{"compound": "amorphous HfO2 with 6.7 OH groups/nm²", "system": "F atom (bonded to Si, and to Hf of the surface) of intact adsorbed SiMe3F, at a coverage of 0.84/nm²", "method": "r2SCAN ΔSCF on r2SCAN+rVV10 geometries", "remark": "its lab check passed, but had no case like this; one small patch, and a learned potential made the glass", "E_B(F 1s) (adsorbate-free surface E_vac = 0, calibrated to one experimental line) [eV]": 691.60}